amorphous multicomponent oxide with In, Ga and Zn cations in a mole ratio of 5:1:6, Ga atom (bonded to 4 O; 2.92 Å from the defect) at interstitial H (charge -1; as a hydroxyl; nearest metals Zn at 2.6 Å, In at 2.7 Å, Ga at 2.8 Å, In at 2.9 Å and In at 2.9 Å); HSE06 on r2SCAN geometries (remark: such values missed their lab check; a learned potential made the glass; it may ionize in a larger cell; metals trap two of the electrons, and in HSE06 such forms are almost never as stable as charge +1); ⁷¹Ga QCC (C_Q): -16.6 MHz
a-InGaO (In:Ga = 1:1), Ga atom (neighbours O at 1.85, 1.85 and 1.92 Å; H at 1.54 Å; nearest metal In at 3.04 Å; 1.54 Å from the defect) at interstitial H (charge -1; as H on metal; nearest metals Ga at 1.5 Å, Ga at 2.6 Å, Ga at 2.9 Å, In at 2.9 Å and Ga at 3.0 Å); HSE06 on r2SCAN geometries (remark: such values missed their lab check; a learned potential made the glass; usually not the lowest form at this charge; includes a lasting rearrangement of the glass); ⁷¹Ga QCC (C_Q): -24.6 MHz; asymmetry parameter η of the electric field gradient tensor: 0.29
amorphous In-Ga-Zn oxide (In:Ga:Zn = 1:4:1), Ga atom (bonded to 4 O; 2.41 Å from the defect) at interstitial H (charge -1; as a hydroxyl; nearest metals Ga at 2.4 Å, In at 2.4 Å, Ga at 2.5 Å, Zn at 2.6 Å and Ga at 2.7 Å); LAK on r2SCAN geometries (remark: such values missed their lab check; a learned potential made the glass; metals trap two of the electrons, and in HSE06 such forms are almost never as stable as charge +1); ⁷¹Ga QCC (C_Q): -16.0 MHz
a-InGaO (In:Ga = 1:5), Ga atom (bonded to 4 O at 1.83 to 1.92 Å), defect-free, quenched sample 4; HSE06 on r2SCAN geometries (remark: such values missed their lab check; a learned potential made the glass); ⁷¹Ga QCC (C_Q): 27.9 MHz
Ga₂O₃ (amorphous), Ga atom (bonded to 6 O; 2.85 Å from the defect) at interstitial H (charge -1; as H on metal; nearest metals Ga at 1.6 Å, Ga at 1.8 Å, Ga at 2.8 Å, Ga at 2.8 Å and Ga at 3.0 Å); LAK on r2SCAN geometries (remark: such values missed their lab check; a learned potential made the glass; usually not the lowest form at this charge; includes a lasting rearrangement of the glass); ⁷¹Ga QCC (C_Q): 14.2 MHz
a-GaZnO (Ga:Zn = 1:1), Ga atom (bonded to 5 O at 1.90 to 1.99 Å), defect-free, quenched sample 4; r2SCAN (remark: such values missed their lab check; a learned potential made the glass); ⁷¹Ga QCC (C_Q): 15.5 MHz; asymmetry parameter η of the electric field gradient tensor: 0.44
amorphous InGaZnO4 (cooled at 3 K/ps), Ga atom (neighbours O at 1.81, 1.84, 1.85 and 1.91 Å; nearest metal In at 3.10 Å; 2.43 Å from the defect) at interstitial H (charge +1; as a hydroxyl; nearest metals Ga at 2.4 Å, Zn at 2.5 Å, In at 2.9 Å, Zn at 3.0 Å and Ga at 3.3 Å); HSE06 on r2SCAN geometries (remark: such values missed their lab check; a learned potential made the glass; the sign means little, as η is near 1); ⁷¹Ga QCC (C_Q): -17.1 MHz; asymmetry parameter η of the electric field gradient tensor: 0.92
a-InGaO (In:Ga = 1:2), Ga atom (bonded to 5 O; 2.36 Å from the defect) at an O vacancy holding two H (charge +2; as one H on metal and a hydroxyl; the missing O was bonded to 1 In and 2 Ga; nearest metals Ga at 1.9 Å, In at 2.2 Å, Ga at 2.5 Å, Ga at 2.8 Å and Ga at 3.6 Å); r2SCAN (remark: such values missed their lab check; a learned potential made the glass); ⁷¹Ga QCC (C_Q): 11.3 MHz; asymmetry parameter η of the electric field gradient tensor: 0.29